DFT results

SOGGA predicts that Bi3SbS4O4 [Amm2] (remark: doubtful: the cell and its end members may not have kept one structure) has a ΔH_mix relative to BiSO (I4/mmm) and SbSO (I4/mmm) of -4.623 meV per atom.